Calculated properties

Q: What does ωB97M-V//ωB97X-D3(BJ) give for the gas-phase ion-pair formation e⁻ + GaEtCl2 → GaEtCl⁺ + Cl⁻ + e⁻ (remark: not checked against measurements)?
A: The thermochemical onset at 0 K is 7.62 eV.

Q: What does scalar-relativistic r²SCAN give for a single gas-phase pair of neutral Ne and Ti atoms (lowest electronic state found, the interaction energy over the bare nuclei's repulsion) (remark: not checked against measurements; r2SCAN's free Ti atom has a configuration that isn't the lowest in CCSD(T))?
A: The V(r)/[Z₁Z₂e²/(4πε₀r)] at a separation of 0.7 Å is 0.0365, the V(r)/[Z₁Z₂e²/(4πε₀r)] at a separation of 0.8 Å is 0.0263, the V(r)/[Z₁Z₂e²/(4πε₀r)] at a separation of 0.9 Å is 0.0196, the V(r)/[Z₁Z₂e²/(4πε₀r)] at a separation of 1 Å is 0.0147, the V(r)/[Z₁Z₂e²/(4πε₀r)] at a separation of 1.1 Å is 0.0107 and the V(r)/[Z₁Z₂e²/(4πε₀r)] at a separation of 1.2 Å is 0.00761.